[optB88-vdW//r²SCAN+rVV10] clean (0001) surface of ruthenium, (cyclopentadienyl)tris(dimethylamido)hafnium adsorbed on a full inhibitor layer of methanesulfonic acid (bound by MeSO3H → CH3SO3* + ½ H2; 5.7 per nm²), less one molecule per cell,, 1.57 nm² supercell (remark: not checked against measurements): molecular adsorption energy (negative if bound) = -0.87 eV
[rev-vdW-DF2//r²SCAN+rVV10] clean (111) surface of copper, (cyclopentadienyl)tris(dimethylamido)hafnium adsorbed on a full inhibitor layer of aniline (bound by aniline → C6H6N* + ½ H2; 5.4 per nm²), 1.48 nm² supercell (remark: not checked against measurements): molecular adsorption energy (negative if bound) = -0.53 eV
[rev-vdW-DF2//r²SCAN+rVV10] hydroxylated m-ZrO₂(1̄11), bridging OH coverage 4.5 nm⁻², MoO2Cl2 adsorbed on a full inhibitor layer of (dimethylamino)trimethylsilane (bound by SiMe3(NMe2) + H* → SiC3H9* + C2H7N; 3.0 per nm²), less one molecule per cell,, 1.33 nm² supercell (remark: not checked against measurements; includes a rearrangement of the surface): molecular adsorption energy (negative if bound) = -1.67 eV
[optB88-vdW//r²SCAN+rVV10] bare TiN(100), tricarbonyl(trimethylenemethane)ruthenium adsorbed on a full inhibitor layer of N,N-dimethylaniline (bound by PhNMe2 → C8H10N* + ½ H2; 2.2 per nm²), less one molecule per cell,, 1.78 nm² cell (remark: not checked against measurements; its electronic state is in doubt): molecular adsorption energy (negative if bound) = -1.13 eV
[optB88-vdW//r²SCAN+rVV10] bare Co(0001), bis(ethylcyclopentadienyl)ruthenium adsorbed on a full inhibitor layer of aniline (bound by aniline → C6H6N* + ½ H2; 2.0 per nm²), 1.47 nm² cell (remark: not checked against measurements; the inhibitors move aside, over an unknown barrier): molecular adsorption energy (negative if bound) = -1.29 eV
[RPBE//r²SCAN+rVV10] bare C54-TiSi2(001), tricarbonyl(2,3-dimethylbutadiene)ruthenium adsorbed, 1.57 nm² cell (remark: not checked against measurements; the slab has a lower form): molecular adsorption energy (negative if bound) = -0.58 eV
[r²SCAN+rVV10] amorphous HfO₂ with 6.7 OH per 100 Å² of surface, methanethiol adsorbed, 1.19 nm² supercell (remark: not checked against measurements; one patch of a glass that a learned potential made): molecular adsorption energy (negative if bound) = -0.86 eV
[r²SCAN+rVV10] amorphous SiO₂ with 4.1 OH per 100 Å² of surface, dimethylbis(methylcyclopentadienyl)hafnium adsorbed on a full inhibitor layer of acetic acid (bound by AcOH + OH* → C2H3O2* + H2O; 3.4 per nm²), less one molecule per cell,, 1.45 nm² supercell (remark: not checked against measurements; one patch of a glass that a learned potential made; the slab has a lower form): molecular adsorption energy (negative if bound) = -0.80 eV
[HSE06-D3(BJ)//r²SCAN+rVV10] amorphous Ta₂O₅ with 4.7 OH per 100 Å² of surface, MoCl5 adsorbed on a full inhibitor layer of ethanol (bound by EtOH + OH* → C2H5O* + H2O; 4.7 per nm²), 1.27 nm² supercell (remark: not checked against measurements; it binds more strongly between the inhibitors; one patch of a glass that a learned potential made; the slab has a lower form): molecular adsorption energy (negative if bound) = -0.66 eV
[r²SCAN+rVV10] a-Si₃N₄ with 4.3 NH₂/nm² and 4.3 NH/nm², tetrakis(dimethylamido)hafnium adsorbed on a full inhibitor layer of butanoic acid (bound by nPrCOOH + NH2* → C4H7O2* + NH3; 4.3 per nm²), 1.16 nm² supercell (remark: not checked against measurements; one patch of a glass that a learned potential made; the slab has a lower form): molecular adsorption energy (negative if bound) = -0.73 eV
[HSE06-D3(BJ)//r²SCAN+rVV10] Si(100)-p(2×2) (bare surface, buckled dimers), B2H6 adsorbed, 1.18 nm² supercell (remark: not checked against measurements): molecular adsorption energy (negative if bound) = -0.50 eV
[rev-vdW-DF2//r²SCAN+rVV10] clean (110) surface of tungsten, bis(ethylcyclopentadienyl)ruthenium adsorbed on a full inhibitor layer of acetic acid (bound by AcOH → C2H3O2* + ½ H2; 7.4 per nm²), 1.48 nm² supercell (remark: not checked against measurements): molecular adsorption energy (negative if bound) = -0.51 eV
[r²SCAN+rVV10] Cu₂O(100) with 5.6×10¹⁴ cm⁻² bridging OH (copper native oxide model), MoCl5 adsorbed, 1.43 nm² supercell (remark: not checked against measurements; an electron probably moves on adsorption; includes a rearrangement of the surface): molecular adsorption energy (negative if bound) = -2.88 eV
[rev-vdW-DF2//r²SCAN+rVV10] amorphous Al₂O₃ with 7.2 OH per 100 Å² of surface, bis(ethylbenzene)molybdenum adsorbed on a full inhibitor layer of ethanol (bound by EtOH + OH* → C2H5O* + H2O; 5.4 per nm²), less one molecule per cell,, 1.11 nm² supercell (remark: not checked against measurements; crowded by its periodic images; one patch of a glass that a learned potential made; the slab has a lower form): molecular adsorption energy (negative if bound) = -0.84 eV
[optB88-vdW//r²SCAN+rVV10] clean (111) surface of platinum, trichloro(cyclopentadienyl)hafnium adsorbed, 1.07 nm² supercell (remark: not checked against measurements; its electronic state is in doubt): molecular adsorption energy (negative if bound) = -1.52 eV
[r²SCAN+rVV10] amorphous TiO₂ with 4.1 OH per 100 Å² of surface, bis(ethylcyclopentadienyl)ruthenium adsorbed on a full inhibitor layer of (dimethylamino)trimethylsilane (bound by SiMe3(NMe2) + H* → SiC3H9* + C2H7N; 3.4 per nm²), less one molecule per cell,, 1.46 nm² supercell (remark: not checked against measurements; one patch of a glass that a learned potential made): molecular adsorption energy (negative if bound) = -0.96 eV
[HSE06-D3(BJ)//r²SCAN+rVV10] amorphous InGaZnO4 with 6.9 OH per nm², HfCl4 adsorbed on a full inhibitor layer of butanethiol (bound by BuSH + OH* → C4H9S* + H2O; 5.2 per nm²), 1.16 nm² cell (remark: not checked against measurements; one patch of a glass that a learned potential made; the slab has a lower form): molecular adsorption energy (negative if bound) = -0.59 eV
[RPBE//r²SCAN+rVV10] Mo(110), with half a layer of O in threefold hollows (2×1), RuO4 adsorbed, 1.12 nm² cell (remark: not checked against measurements; includes a rearrangement of the surface; the adsorbed molecule has a nearly broken bond): molecular adsorption energy (negative if bound) = -4.47 eV